Q: What does r2SCAN shifted to the HSE06 gap give for Zn2MnS3 in Cc?
A: The RI at 589 nm (vibration direction 9° from a) is 2.39, the refractive index at 589 nm in a direction 4° from the b axis is 2.40 and the index of refraction at 589 nm almost perpendicular to the ab-plane is 2.41.

Q: What does r2SCAN give for CaMg3Cu8 in R3m?
A: The energy width ΔE of the hyperbolic window is 0.00 eV and the average interband ε₂ between 800 and 2500 nm is 41.

Task: estimate the r2SCAN result for NiRuIrPt in P4mm.
Answer: volume dependence of the magnetic moment, ∂ln m/∂ln V 4.82 and bulk modulus B 282 GPa

Q: What does r2SCAN give for Ti2Nb3Zn3 in Pmmm (remark: metallic, and in good metals electrons carry most of the heat)?
A: The bulk modulus divided by modulus of rigidity is 2.64, the compressional wave velocity is 5.34 km/s, the shear-wave speed cs is 2.68 km/s, the average sound velocity is 3.00 km/s, the Debye temperature (ΘD) is 354 K and the minimum lattice thermal conductivity κ_min is 0.93 W/m-K.